Computed values

At the r2SCAN level, the (11-20) facet of trigonal molybdenum ruthenium cobalt silicide Mo3RuCo2Si3 [P3m1] (slab thickness = 3.9 Å) shows a density of states within about 0.2 eV of the Fermi energy of 0.879 states/eV per atom.